{"compound": "HfCo2P2", "space_group": "P-3m1", "system": "neutral Co vacancy, 30-atom cell, from the pure elements", "method": "DFT (PBEsol)", "ΔE_f [eV]": 1.45}
{"compound": "HfTiS2Se2", "space_group": "C2/m", "system": "sheet, 2 layers", "method": "rVV10", "electron affinity (EA) [eV]": 5.62}
{"compound": "VTaCs2Cl12", "space_group": "P2/m, monoclinic", "method": "DFT (r2SCAN)", "remark": "doubtful", "CBM effective mass [m_e]": 3.29}
{"compound": "CaTaNO2", "space_group": "I4/mcm", "method": "DFT (PBEsol)", "hole effective mass (harmonic mean over directions) [m_e]": 0.402, "isotropic shear modulus μ (Hill approximation) [GPa]": 125.8, "modulus of elasticity (Hill average) [GPa]": 310.7, "elastic modulus C11 [GPa]": 304.4, "elastic modulus C12 [GPa]": 124.8}